First-principles data

With r2SCAN+rVV10, we obtain for BaSr2Bi2 [P-3m1, No. 164] (at 600 K) a cubic forces at classical thermal displacements percent of harmonic of 30, a four phonon percent of heat carrying phonons scattering of 13 and a tunnelling percent of conductivity of 10. Calculations on Ba4NiO6 [R-3c, No. 167] (at 600 K) with r2SCAN+U yield a cubic forces at classical thermal displacements percent of harmonic of 23, a four phonon percent of heat carrying phonons scattering of 9 and a tunnelling percent of conductivity of 22. Calculations on γ-Ca2GeO4 (at 600 K) with r²SCAN yield a cubic forces at classical thermal displacements percent of harmonic of 23, a four phonon percent of heat carrying phonons scattering of 7 and a tunnelling percent of conductivity of 15. With r2SCAN+U, we obtain for Mn2V3O8 [C2/m, No. 12] (at 600 K) a cubic forces at classical thermal displacements percent of harmonic of 22, a four phonon percent of heat carrying phonons scattering of 13 and a tunnelling percent of conductivity of 28. With r2SCAN+rVV10, we obtain for VP2S6 [P1, No. 1] (at 600 K) a cubic forces at classical thermal displacements percent of harmonic of 24, a four phonon percent of heat carrying phonons scattering of 10 and a tunnelling percent of conductivity of 5. With r²SCAN, we obtain for Ca2NF [Fd-3m, No. 227] (at 300 K) a cubic forces at classical thermal displacements percent of harmonic of 15, a four phonon percent of heat carrying phonons scattering of 15 and a tunnelling percent of conductivity of 14. Calculations on CsV3O6(SeO3)2 [P63, No. 173] (at 300 K) with r²SCAN yield a cubic forces at classical thermal displacements percent of harmonic of 14, a four phonon percent of heat carrying phonons scattering of 9 and a tunnelling percent of conductivity of 16. Calculations on defect stannite ZnGa2Se4 (at 600 K) with r²SCAN yield a cubic forces at classical thermal displacements percent of harmonic of 25, a four phonon percent of heat carrying phonons scattering of 14 and a tunnelling percent of conductivity of 3. Calculations on CrPSe2S2 [C2/m] (at 600 K) with r2SCAN+rVV10 yield a cubic forces at classical thermal displacements percent of harmonic of 23, a four phonon percent of heat carrying phonons scattering of 10 and a tunnelling percent of conductivity of 3. Calculations on tolovkite (IrSbS) (at 600 K) with r²SCAN yield a cubic forces at classical thermal displacements percent of harmonic of 16, a four phonon percent of heat carrying phonons scattering of 6 and a tunnelling percent of conductivity of 1. With r2SCAN+rVV10, we obtain for chalcopyrite LiGaTe2 [I-42d] (at 300 K) a cubic forces at classical thermal displacements percent of harmonic of 22, a four phonon percent of heat carrying phonons scattering of 20 and a tunnelling percent of conductivity of 1. With r²SCAN, we obtain for Mg6GeO8 [Fm-3m, No. 225] (at 600 K) a cubic forces at classical thermal displacements percent of harmonic of 19, a four phonon percent of heat carrying phonons scattering of 7 and a tunnelling percent of conductivity of 12. With r²SCAN, we obtain for CuZn2AlSe4 [I-42m, No. 121] (at 600 K) a cubic forces at classical thermal displacements percent of harmonic of 29, a four phonon percent of heat carrying phonons scattering of 24 and a tunnelling percent of conductivity of 5. Calculations on MnGaCr4S8 [F-43m, No. 216] (at 300 K) with r²SCAN yield a cubic forces at classical thermal displacements percent of harmonic of 18, a four phonon percent of heat carrying phonons scattering of 3 and a tunnelling percent of conductivity of 2. Calculations on Mn2VO6 [P42/mnm] (at 600 K) with r2SCAN+U yield a cubic forces at classical thermal displacements percent of harmonic of 19, a four phonon percent of heat carrying phonons scattering of 9 and a tunnelling percent of conductivity of 8. With r2SCAN+U, we obtain for LiMnFeO4 [Imma] (at 300 K) a cubic forces at classical thermal displacements percent of harmonic of 15, a four phonon percent of heat carrying phonons scattering of 4 and a tunnelling percent of conductivity of 2.